Calculated properties

We ran r2SCAN+rVV10 on La$_{2}$BaSe$_{4}$ (Cmcm) and found that its average Bader charge of Ba is 1.47 e, its average Bader charge of La is 1.85 e and its average Bader charge of Se is -1.29 e.
When yttrium heptatantalate (P$\bar{6}$c2) is calculated with r2SCAN, the average Bader charge of Y is 2.34 e, the average Bader charge of Ta is 3.08 e and the average Bader charge of O is -1.26 e.
When SnGaCa (P6$_{3}$/mmc) is calculated with r2SCAN, the average Bader charge of Ca is 1.37 e, the average Bader charge of Ga is -0.47 e and the average Bader charge of Sn is -0.90 e.
When CdPaCl6 (R-3) is calculated with r2SCAN+rVV10, the average Bader charge of Cd is 1.26 e, the average Bader charge of Pa is 2.51 e and the average Bader charge of Cl is -0.63 e.
We ran r2SCAN+rVV10 on KTl4Cl5 (Immm) and found that its average Bader charge of K is 0.85 e, its average Bader charge of Tl is 0.72 e and its average Bader charge of Cl is -0.75 e.
We ran r2SCAN on G-phase Ni$_{16}$Ta$_{6}$Ge$_{7}$ and found that its average Bader charge of Ta is 1.24 e, its average Bader charge of Ni is -0.42 e and its average Bader charge of Ge is -0.10 e.
We ran r2SCAN on Al$_{3}$Ga$_{2}$La$_{3}$ (Cmcm) and found that its average Bader charge of La is 1.34 e, its average Bader charge of Ga is -1.94 e and its average Bader charge of Al is -0.05 e.
When CuPd$_{9}$Co$_{2}$ (P4/mmm) is calculated with r2SCAN, the average Bader charge of Co is 0.61 e, the average Bader charge of Pd is -0.17 e and the average Bader charge of Cu is 0.29 e.
When CH4N5Cl (Cc) is calculated with r2SCAN+rVV10, the average Bader charge of C is 1.81 e, the average Bader charge of H is 0.50 e, the average Bader charge of N is -0.61 e and the average Bader charge of Cl is -0.76 e.
When Sn$_{2}$Cs$_{3}$I$_{4}$Cl$_{3}$ (Imm2) is calculated with r2SCAN+rVV10, the average Bader charge of Cs is 0.85 e, the average Bader charge of Sn is 1.15 e, the average Bader charge of I is -0.65 e and the average Bader charge of Cl is -0.75 e.
When Rh$_{2}$MgY (Fm$\bar{3}$m) is calculated with r2SCAN, the average Bader charge of Y is 1.60 e, the average Bader charge of Mg is 1.56 e and the average Bader charge of Rh is -1.58 e.
We ran r2SCAN on MnLa$_{2}$C$_{2}$ (C2/m) and found that its average Bader charge of La is 1.44 e, its average Bader charge of Mn is 0.45 e and its average Bader charge of C is -1.67 e.